First-principles data

formula; symmetry; functional; ħω_ph at 50% of cumulative ρ(77 K) [meV]
DyCdGa; P-62m; DFT-r2SCAN; 12